Calculated properties

HISS gives a Si dangling bond (backed by two Si and one O) near the interface of SiO2 on Si0.75Ge0.25(001) strained to Si (0.7 Å into the Si0.75Ge0.25 from interface 2, total charge 0, reaction: Si• + H2O → Si-OH + H) (remark: one path at one site in one model; the released atom ends up bonded, not free; an end point may not be fully relaxed; more than one step, with one saddle converged; not checked against measurements) an energy of the transition state with respect to the neutral dangling bond plus free H<sub>2</sub>O of 1.22 eV.
LC-ωPBE predicts that a Si dangling bond backed by two O and one Si near the SiO<sub>2</sub>/Si(001) interface (model 2) (0.9 Å into the amorphous SiO2 from interface 1, total charge 0, reaction: Si• + H2O → Si-OH + H) (remark: one path at one site in one model; the bonds that change differ from those named; not checked against measurements) has an energy of the transition state with respect to the neutral dangling bond plus free H<sub>2</sub>O of 0.78 eV and an energy of the reaction-path end point relative to the neutral dangling bond and H<sub>2</sub>O at infinite separation of -0.22 eV.
RPBE gives a N3≡Ga• dangling bond near the SiO<sub>2</sub>/Al<sub>0.25</sub>Ga<sub>0.75</sub>N polar-face interfaces (0.6 Å into the Al0.25Ga0.75N from interface 1, the metal face, (0001), of Al0.25Ga0.75N against SiO2, total charge 0, reaction: Ga• + H2O → Ga-OH + H) (remark: one path at one site in one model; the released atom ends up bonded, not free; may include a change elsewhere in the stack; not checked against measurements) an energy of the transition state with respect to the neutral dangling bond plus free H<sub>2</sub>O of 0.96 eV.
r²SCAN+rVV10 predicts that a Si dangling bond backed by two Si and one Ge near the interface of the HfO<sub>2</sub>/SiO<sub>2</sub> stack on Si<sub>0.75</sub>Ge<sub>0.25</sub>(001) strained to Si (0.4 Å into the Si0.75Ge0.25 from interface 1, the upper (001) face of Si0.75Ge0.25 against SiO2, total charge 0, reaction: Si• + H2O → Si-OH + H) (remark: one path at one site in one model; the released atom ends up bonded, not free; an end point may not be fully relaxed; not checked against measurements) has an energy of the transition state with respect to the neutral dangling bond plus free H<sub>2</sub>O of 0.50 eV.
HSE06 predicts that a Ge dangling bond backed by two O and one Ge near the GeO<sub>2</sub>/Ge(001) interface (model 2) (1.1 Å into the amorphous GeO2 from interface 1, total charge 0, reaction: Ge• + H2O → Ge-OH + H) (remark: one path at one site in one model; the released atom ends up bonded, not free; an end point may not be fully relaxed; may include a change elsewhere in the stack; more than one step, with one saddle converged; not checked against measurements) has an energy of the transition state with respect to the neutral dangling bond plus free H<sub>2</sub>O of 1.57 eV.
RPBE gives a Ge dangling bond (backed by three Ge) near the interface of SiO2 on Ge(001) (0.7 Å into the Ge from interface 1, total charge 0, reaction: Ge• + H2O → Ge-OH + H) (remark: one path at one site in one model; a route with other bond changes is lower; the released atom ends up bonded, not free; an end point may not be fully relaxed; more than one step, with one saddle converged; not checked against measurements) an energy of the transition state with respect to the neutral dangling bond plus free H<sub>2</sub>O of 2.29 eV.
r²SCAN+rVV10 predicts that a C dangling bond (three Si back bonds) near the interface of SiO<sub>2</sub> with the polar faces of 4H-SiC (0.8 Å into the 4H-SiC from interface 2, the C face, (000-1), of 4H-SiC against SiO2, total charge 0, reaction: C• + H2O → C-OH + H) (remark: one path at one site in one model; the released atom ends up bonded, not free; an end point may not be fully relaxed; not checked against measurements) has an energy of the transition state with respect to the neutral dangling bond plus free H<sub>2</sub>O of 2.38 eV and an energy of the reaction-path end point relative to the neutral dangling bond and H<sub>2</sub>O at infinite separation of 1.59 eV.
HSE06 gives a dangling bond on a Ga atom back-bonded to two As and one O, near the interface between Al<sub>2</sub>O<sub>3</sub> and In<sub>0.5</sub>Ga<sub>0.5</sub>As(001) terminated by cations (0.5 Å into the In0.5Ga0.5As from interface 1, the upper cation-terminated (001) face of In0.5Ga0.5As against Al2O3, total charge 0, reaction: Ga• + H2O → Ga-OH + H) (remark: one path at one site in one model; the dangling bond's spin starts on another atom; the released atom ends up bonded, not free; not checked against measurements) an energy of the transition state with respect to the neutral dangling bond plus free H<sub>2</sub>O of 0.75 eV.
r²SCAN predicts that a N3≡Ga• dangling bond near the Al<sub>2</sub>O<sub>3</sub>/Al<sub>0.25</sub>Ga<sub>0.75</sub>N(0001) interface (0.9 Å into the Al0.25Ga0.75N from interface 1, the Ga face, (0001), of Al0.25Ga0.75N against Al2O3, total charge 0, reaction: Ga• + H2O → Ga-OH + H) (remark: one path at one site in one model; the released atom ends up bonded, not free; not checked against measurements) has an energy of the transition state with respect to the neutral dangling bond plus free H<sub>2</sub>O of 1.34 eV and an energy of the reaction-path end point relative to the neutral dangling bond and H<sub>2</sub>O at infinite separation of 0.85 eV.
RPBE gives a near-interface Si dangling bond with three O back-bonds at SiO<sub>2</sub>/Si-strained Si<sub>0.5</sub>Ge<sub>0.5</sub>(001) (3.6 Å into the amorphous SiO2 from interface 2, total charge 0, reaction: Si• + H2O → Si-OH + H) (remark: one path at one site in one model; an end point may not be fully relaxed; not checked against measurements) an energy of the transition state with respect to the neutral dangling bond plus free H<sub>2</sub>O of 0.63 eV and an energy of the reaction-path end point relative to the neutral dangling bond and H<sub>2</sub>O at infinite separation of 0.00 eV.
r²SCAN gives a Si dangling bond (backed by three Si, a centre of the Pb family) near the interface of Si2N2O on Si(001) (0.8 Å into the Si from interface 1, total charge 0, reaction: Si• + H2O → Si-OH + H) (remark: one path at one site in one model; the bonds that change differ from those named; the released atom ends up bonded, not free; not checked against measurements) an energy of the transition state with respect to the neutral dangling bond plus free H<sub>2</sub>O of 0.93 eV.
HSE06 gives a Ga dangling bond (backed by two As and one O) near the interface of Al2O3 on Ga-terminated GaAs(001) (0.8 Å into the GaAs from interface 1, the upper cation-terminated (001) face of GaAs against Al2O3, total charge 0, reaction: Ga• + H2O → Ga-OH + H) (remark: one path at one site in one model; the released atom ends up bonded, not free; an end point may not be fully relaxed; more than one step, with one saddle converged; not checked against measurements) an energy of the transition state with respect to the neutral dangling bond plus free H<sub>2</sub>O of 0.58 eV.